Calculated properties

Cs2Er2NpS6 (space group C2/m, monoclinic), 237Np Mössbauer spectrum by r²SCAN+rVV10 => δ(Np) relative to NpAl2 -4 mm/s
Mg3NpN4 (space group I4/mmm, tetragonal), 237Np Mössbauer spectrum by r2SCAN => δ(Np) relative to NpAl2 -54 mm/s
Rb2AcNpSe4 (space group P2/m, monoclinic), 237Np Mössbauer spectrum by r²SCAN+rVV10 => δ(Np) relative to NpAl2 25 mm/s
MnPaNpO6 (space group P21/c, monoclinic), 237Np Mössbauer spectrum by r2SCAN => δ(Np) relative to NpAl2 -30 mm/s
BaPdNp2S4 (space group Cmcm, orthorhombic), 237Np Mössbauer spectrum by r2SCAN => δ(Np) relative to NpAl2 26 mm/s
SrAg2NpBr8 (space group P-1, triclinic), 237Np Mössbauer spectrum by r2SCAN => δ(Np) relative to NpAl2 -1 mm/s
Tl2Pb2NpO6 (space group C2/m, monoclinic), 237Np Mössbauer spectrum by r2SCAN => δ(Np) relative to NpAl2 -61 mm/s
K3CeNp3S8 (space group R-3m, rhombohedral), 237Np Mössbauer spectrum by r²SCAN+rVV10 => δ(Np) relative to NpAl2 15 mm/s
HgNpVI6 (space group P312, trigonal), 237Np Mössbauer spectrum by r²SCAN+rVV10 => δ(Np) relative to NpAl2 5 mm/s
K4PbNp3O12 (space group Im-3m), 237Np Mössbauer spectrum by r2SCAN => δ(Np) relative to NpAl2 -58 mm/s
Rb3Li2NpCl9 (space group P-3m1), 237Np Mössbauer spectrum by r2SCAN => δ(Np) relative to NpAl2 -5 mm/s
LiPbNpO5 (space group C2/c, monoclinic), 237Np Mössbauer spectrum by r2SCAN => δ(Np) relative to NpAl2 -82 mm/s, quadrupole coupling eQV_zz at the Np site 120.71 mm/s, principal component of the electric field gradient at the neptunium site 61.7 ×10²¹ V/m², (V_xx − V_yy)/V_zz at the Np site 0.98
CsNpVBr6 (space group P312, trigonal), 237Np Mössbauer spectrum by r2SCAN => δ(Np) relative to NpAl2 28 mm/s
Cs3U2NpSe9 (space group P-3m1), 237Np Mössbauer spectrum by r²SCAN+rVV10 => δ(Np) relative to NpAl2 -3 mm/s
Rb3Np3TiS8 (space group R-3m), 237Np Mössbauer spectrum by r²SCAN+rVV10 => δ(Np) relative to NpAl2 15 mm/s
Ra3Np2N6 (space group I4/mmm, tetragonal), 237Np Mössbauer spectrum by r2SCAN => δ(Np) relative to NpAl2 -52 mm/s